Computed values

According to RPBE, Ag diffusion along the coincidence interface between Cu (111) and Ti (0001) (matched at 4:3 surface cells, rotated by 30°, Ti strained by -0.6% and -0.6%) (remark: the same calculation in r2SCAN missed its lab check; an idealized interface; may depend on the cell's width) has an activation energy for migration of the Ag interstitial or interstitialcy along [-101] of 0.78 eV and an activation energy for migration of the Ag interstitial or interstitialcy along [1-21] of 0.78 eV.